Computed values

| formula | symmetry | theory | formation energy [eV per atom] |
|---|---|---|---|
| tetragonal SnPd5Y | P4/mmm | DFT-r2SCAN | -0.7 |
| monoclinic TcK2O2F4 | C2/m | DFT-r2SCAN | -2.4 |
| cubic TiThRa2O6 | Fm-3m | DFT-r2SCAN | -3.4 |
| Mg3BiN | Pm-3m | DFT-r2SCAN | -0.6 |
| La3Mg3Ir2In | P-62m | DFT-r2SCAN | -0.6 |
| PaRu3Ga2 | P-3m1 | DFT-r2SCAN | -0.5 |
| orthorhombic GaMnCa2S5 | Cmc21 | DFT-r2SCAN | -1.5 |
| tetragonal PtPdYSi2 | P4/nmm | DFT-r2SCAN | -1.1 |
| triclinic PoSe | P1 | r²SCAN+rVV10 | -0.1 |
| monoclinic Zn3Ru2Y2 | C2/m | DFT-r2SCAN | -0.3 |
| orthorhombic Ni5YP2 | Immm | DFT-r2SCAN | -0.8 |
| monoclinic GaPt5Sc6 | P2/m | DFT-r2SCAN | -1.2 |
| rhombohedral Cu3TeS3F | R3m | DFT-r2SCAN | -0.5 |
| BaTeS2O8 | C2/m | DFT-r2SCAN | -1.7 |
| Li2PtPoO6 | Pnn2 | DFT-r2SCAN | -1.2 |
| rhombohedral ZnCu2NiSc4 | R-3m | DFT-r2SCAN | -0.4 |
| cubic EuRa2SbO6 | Fm-3m | DFT-r2SCAN | -2.7 |
| triclinic CuEu2Ge4O12 | P-1 | DFT-r2SCAN | -2.1 |
| cubic GaIrHfMg | F-43m | DFT-r2SCAN | -0.6 |
| monoclinic AgBaTeSe3 | P21/m | r²SCAN+rVV10 | -0.8 |
| monoclinic Pb9Rb4 | P21/m | DFT-r2SCAN | -0.3 |
| orthorhombic AlGaZn2Ca | Imm2 | DFT-r2SCAN | -0.4 |
| orthorhombic Au7Cu5Y | Imm2 | DFT-r2SCAN | -0.3 |
| orthorhombic K3ErSi3O10H2 | Pnma | DFT-r2SCAN | -2.7 |